| Crystal | Space group | Case | Theory | Remark | Result |
|---|---|---|---|---|---|
| α-quartz SiO2 | P3221 | F on O's site next to P on Si's site, charge +1, spin 1/2, about C1 symmetry, nucleus: O with 2 Si at 1.61 to 1.62 Å, 3.32 Å from the atom with the most spin | DD-PBE0 on HSE06 geometries | this charge is never the stable one | ¹⁷O A_iso -2.91 MHz; ¹⁷O dipolar hyperfine coupling T (A∥ = a_iso + 2T) -1.05 MHz; ¹⁷O quadrupole coupling constant -5.41 MHz; Voronoi atomic spin population ρ 0.009 electrons |
| bare (0001) face of ruthenium | - | reaction Ru(tmm)(CO)3 → Ru(tmm)(CO)2* + CO* (Ru(tmm)(CO)3 = tricarbonyl(trimethylenemethane)ruthenium) at a full inhibitor layer of trimethoxy(propyl)silane (bound by Si(nPr)(OMe)3 → SiC6H15O3* + ½ H2; 1.9 per nm²), 1.57 nm² surface unit cell, gas-phase pressure of 10 Pa | transition-state theory on rev-vdW-DF2//r2SCAN+rVV10 | not checked against measurements; from a constrained structure, not a true saddle; the inhibitors move aside, over an unknown barrier; the top may be a constrained point on the way into the layer; with estimated vibrations | log10 of the site-normalized net reaction rate in s⁻¹ at 150 °C, with competing channels neglected -12.7; log10 of the site-normalized net reaction rate in s⁻¹ at 250 °C, with competing channels neglected -10.6; log10 of the site-normalized net reaction rate in s⁻¹ at 350 °C, with competing channels neglected -9.1 |
| gas-phase dissociative electron attachment e⁻ + TeH(vinyl) → Te(vinyl) + H⁻ | - | - | B2GP-PLYP-D3(BJ)//ωB97X-D3(BJ) | not checked against measurements | thermodynamic threshold energy at 0 K 2.07 eV |
| AlH(CH3)2 adsorbed on Al-terminated γ-TiAl(110) | - | - | rev-vdW-DF2 | - | internal Al-H bond length of the adsorbate 1.90 angstrom |
| freestanding (101)-oriented tetragonal ZrO2 (P42/nmc) thin film with a thickness of 6 cation layers | - | indexed on a 3.6 × 3.6 × 5.2 Å cell, bare, doped with 1 Ge for Zr per 45 Å² cell, dopants in the second cation layer | r2SCAN on r2SCAN+rVV10 geometries | not checked against measurements | solution energy E_sol of Ge from rutile-type GeO2, with release of monoclinic ZrO2 0.171 eV per Ge; dopant-induced shift in the vacuum-level step ΔE_vac (dopant side minus far side) -0.22 eV |
| clean TiN(100) | - | surface Ti atom (bonded to 6 N; 2.2 Å below the surface's top heavy atom; one of 13 alike) | r2SCAN ΔSCF on r2SCAN+rVV10 geometries | its lab check passed, but had no case like this; its calibration, in a metal, may not carry over | Ti 2p3/2 core-level binding energy relative to EF (calibrated against one experimental peak) 454.55 eV |
| gaseous C2H5 | - | name: ethyl radical | PBE0-D3(BJ)//ωB97X-D3(BJ) | not checked against measurements | vertical ionisation energy (VIE) 8.60 eV |
| polar orthorhombic (Pca21) Hf0.5Zr0.5O2 with Sc on 6.25% of the cation sites and compensating vacancies on 1.56% of the O sites | - | clamped to the polar phase's (001) plane at 0% biaxial strain, in its own lowest orientation, one quasi-random Hf15Zr15Sc2O63 cell | r2SCAN+rVV10 | not checked against measurements | minimum pseudocubic lattice parameter 5.040 angstrom; intermediate axis length of the pseudocubic unit cell 5.074 angstrom; maximum pseudocubic lattice parameter 5.241 angstrom |
| zinc-blende GaP | - | substitutional O impurity at the P site (O_P), charge +1, atom: Ga with 3 P at 2.30 Å, 3.1 Å from the defect | r2SCAN ΔSCF | such values missed their lab check, which had only other elements | Ga 2p XPS chemical shift relative to the defect-free host 0.91 eV; initial-state Ga 2p binding-energy shift with respect to the pristine crystal 0.95 eV; screening contribution to the Ga 2p binding-energy shift with respect to the pristine crystal -0.04 eV |
| solid W(C10H16Si)(CO)3 (C10H16Si has SMILES Cc1ccc([Si](C)(C)C)cc1) | - | hypothetical molecular crystal, P21/c, primitive cell containing 4 f.u., structure prototype: the Cr analog | rev-vdW-DF2 | - | dens. 2.010 g/cm^3; lattice parameter along the unique axis 17.714 angstrom |
| Sc-substituted polar orthorhombic ZrO2 with Sc on 6.25% of cation sites and 1.56% of the O sites vacant to compensate it | - | (001) film, εxx = εyy = +3%, single SQS cell (Zr30Sc2O63), lowest unconstrained switching pathway found, 32 f.u. switched | r2SCAN+rVV10 | not checked against measurements; the path passes a structure below both polar states; its saddle is one of uniform reversal | energy barrier to polarisation reversal, ΔEb 6.2 meV per formula unit |
| the reactant complex of the gas-phase reaction CH3CH2SH + Si(OH)3(Si(OH)3) → SiH(OH)3 + Si(OH)3(SCH2CH3) | - | singlet; second reactant: a molecular model of an oxygen vacancy, which is an Si-Si bond; surface modeled: silica | r2SCAN-D4//ωB97X-D3(BJ) | not checked against measurements | enthalpy change from the free reactants at 298 K -28.9 kJ/mol |
| wz-AlN:Mg,Ti with 8.33% Mg and 8.33% Ti as percentages of all cation sites | - | (0001)-oriented film at -3% biaxial strain, single Al40Mg4Ti4N48 special quasirandom structure, monodomain | r2SCAN meta-GGA | not checked against measurements | C11 416 GPa; C12 180 GPa; C13 119 GPa; C33 397 GPa; C44 97 GPa |
| orthorhombic TiSi2 | Fddd | suspended (001)-oriented film, 1.7 nm in thickness,, a < b < c setting, 8 atomic layers thick, ordered H adlayer on the top surface at 5.1 atoms/nm², T = 300 K, transport along [1-10] | PBEsol on rescaled r2SCAN geometries | not checked against measurements | ballistic conductance per unit width for a Fermi level shift of -0.2 eV 9.68 G₀/nm; ballistic conductance per unit width for a Fermi level shift of -0.1 eV 9.14 G₀/nm; ballistic conductance per unit width for a Fermi level shift of +0.1 eV 10.2 G₀/nm; ballistic conductance per unit width for a Fermi level shift of +0.2 eV 11.1 G₀/nm |
| wurtzite AlN with Mg on 33.3% of the cation sites and Ta on 16.7% of the cation sites | - | stress-free, one quasi-random Al24Mg16Ta8N48 cell | r2SCAN+rVV10 | not checked against measurements | a-axis lattice constant 3.277 angstrom; lattice parameter c 4.992 angstrom |
| low-density amorphous InGaZnO4 (4.75 g/cm³) | - | Zn atom (neighbours O at 1.96, 1.98, 2.02 and 2.02 Å; nearest metal Zn at 3.08 Å; 4.09 Å from the defect) at an O vacancy holding one H (charge 0; as H on metal; the missing O was bonded to 2 In and 1 Ga; nearest metals Ga at 1.8 Å, In at 2.0 Å, In at 3.0 Å, Zn at 3.1 Å and In at 3.8 Å) | LAK on r2SCAN geometries | not checked against measurements; a learned potential made the glass; the isotropic part lacks core polarization; this form is never the stable one in HSE06 | isotropic ⁶⁷Zn hyperfine coupling constant 3.9 MHz; smallest-magnitude principal value of the ⁶⁷Zn hyperfine tensor 2.2 MHz; ⁶⁷Zn hyperfine principal value (intermediate in magnitude) 3.3 MHz; principal value of A(⁶⁷Zn) with the largest magnitude 6.2 MHz |